compound & case & theory & remark & energy of the molecular precursor state relative to the gas-phase molecule plus the empty glass [eV] \\
\hline
low-k organosilicate glass (SiCOH) with a 2:3 CH3:Si ratio (Si27C18O45H54 supercell) & reaction Si-CH3 + H2S → Si-SH + CH4 of one molecule with one Si-CH3 bond, one typical bond, r = 1.84 Å, θ(Si–C–X) = 111°/111°/111°, nearest neighbors of attacked Si: 3 O and 1 C, of leaving C: 3 H and 1 Si & r2SCAN+rVV10 & not checked against measurements; the glass is a bond-switching model & -0.13 \\
a-Si:H (10% H, H12Si108 cell) & reaction Si-H + HF → Si-F + H2 of one molecule with one Si-H bond, at one 1.49 Å bond picked as typical, with the attacked Si bonded to 2 H and 2 Si, and the leaving H to 1 Si & r2SCAN+rVV10 & not checked against measurements; a learned potential made the glass; some cells of the glass have a lower form & 0.27 \\
amorphous CaMgSi2O6 & reaction Ca-O + H2O → Ca-OH + H-O of one molecule with one Ca-O bond, at one 2.36 Å bond picked as typical, with the attacked Ca bonded to 6 O, and the leaving O to 1 Si, 1 Mg and 1 Ca at angles of 104° and 129° to the bond & r2SCAN on r2SCAN+rVV10 geometries & not checked against measurements; a learned potential made the glass; other bonds change too; the search is unsure in glasses with a metal & -0.83 \\
amorphous SiOCN with 11% H (modelled as Si40O40N18C10H14) & reaction Si-N + NH3 → Si-NH2 + H-N of one molecule with one Si-N bond, at one 1.77 Å bond picked as typical, with the attacked Si bonded to 1 O, 2 N and 1 C, and the leaving N to 3 Si at angles of 107° and 122° to the bond & rev-vdW-DF2 on r2SCAN+rVV10 geometries & not checked against measurements; the glass is a bond-switching model; other bonds change too & 1.54 \\
non-crystalline Al2O3 & reaction Al-O + NH3 → Al-NH2 + H-O of one molecule with one Al-O bond, attack at the Al of one AlO4 unit, 1.77 Å bond taken as typical, leaving O shared by 3 Al at 115° and 118° to this bond & r2SCAN+rVV10 & not checked against measurements; a learned potential made the glass; other bonds change too; the search is unsure in glasses with a metal & 1.03 \\
hydrogen-free a-SiOC containing 9 at.% carbon (Si42C10O64 cell) & reaction Si-C + NH3 → Si-NH2 + H-C of one molecule with one Si-C bond, one representative site: d(Si–C) = 1.97 Å, attacked Si neighbors 3 O + 1 C, leaving C neighbors 4 Si, ∠Si–C–Si = 100°, 110°, 111° from this bond & rev-vdW-DF2 on r2SCAN+rVV10 geometries & not checked against measurements; the glass is a bond-switching model; other bonds change too & 1.39 \\
amorphous Si2N2O & reaction Si-N + NH3 → Si-NH2 + H-N of one molecule with one Si-N bond, at one 1.72 Å bond picked as typical, with the attacked Si bonded to 4 N, and the leaving N to 3 Si at angles of 118° and 128° to the bond & r2SCAN on r2SCAN+rVV10 geometries & not checked against measurements; a learned potential made the glass & 1.04 \\
a-C:H (36 at.% H, C96H54) & reaction C=C + HF → C(F)-CH of one molecule with one C=C bond, at one 1.37 Å bond picked for a low product, with the attacked C bonded to 1 H and 2 C, and the double bond's other C to 3 C at angles of 108° and 127° to the bond & rev-vdW-DF2 on r2SCAN+rVV10 geometries & not checked against measurements; the glass is a bond-switching model & -0.34 \\
amorphous ZrO2 & reaction Zr-O + H2 → Zr-H + H-O of one molecule with one Zr-O bond, at one 2.16 Å bond picked for a low product, with the attacked Zr bonded to 6 O, and the leaving O to 3 Zr at angles of 101° and 102° to the bond & r2SCAN+rVV10 & not checked against measurements; a learned potential made the glass; other bonds change too; the search is unsure in glasses with a metal; includes a lasting rearrangement of the glass & 1.07 \\
borophosphosilicate glass (Si28B6P4O75, B:P:Si = 3:2:14) & reaction B-O + H2O → B-OH + H-O of one molecule with one B-O bond, for one 1.37 Å B–O bond chosen for a low-energy transition state, attacked B bonded to 3 O, leaving O bonded to 1 B and 1 Si with a bond angle of 123° & PBE0-D3(BJ) on r2SCAN+rVV10 geometries & not checked against measurements; the glass is a bond-switching model & -0.70 \\
hydrogenated amorphous silicon carbonitride (a-SiCN:H, 39 at.% H, Si36N22C28H54 cell) & reaction Si-CH3 + HCl → Si-Cl + CH4 of one molecule with one Si-CH3 bond, one typical bond, r = 1.86 Å, θ(Si–C–X) = 110°/110°/113°, nearest neighbors of attacked Si: 2 N and 2 C, of leaving C: 3 H and 1 Si & r2SCAN on r2SCAN+rVV10 geometries & not checked against measurements; the glass is a bond-switching model & 0.05 \\
methylated silica glass (SiCOH) with three Si atoms per methyl group (simulation cell Si30C10O55H30) & reaction Si-O + HF → Si-F + H-O of one molecule with one Si-O bond, for one 1.63 Å Si–O bond chosen for its low-energy transition state, attacked Si coordinated by 4 O, leaving O by 2 Si, Si–O–Si angle 127° & rev-vdW-DF2 on r2SCAN+rVV10 geometries & not checked against measurements; the glass is a bond-switching model & -0.52 \\